Computed values

[optB88-vdW//rev-vdW-DF2] surface reaction CH3CHC_ads → CH2CHC_ads + H_ads on single-crystal Mo(110) (remark: not checked against measurements): ΔE_rxn (species adsorbed separately) = -0.50 eV
[RPBE//rev-vdW-DF2] the reaction RuO4* → RuO3* + O* on Ru(0001) precovered with 9.8 O per nm², 1.02 nm² cell (remark: this method puts whole depositions too far uphill): ΔE_rxn (species adsorbed separately) = -0.83 eV